Calculated properties

Calculations on ordered ThAs$_{0.75}$P$_{0.25}$ (Im$\bar{3}$m, cubic) with PET-MAD-S 1.6 (machine-learned potential) (remark: doubtful: the cell and its end members may not have kept one structure) yield an excess enthalpy over a mechanical mixture of Pm$\bar{3}$m ThP and Pm$\bar{3}$m ThAs of 1.503 meV/atom.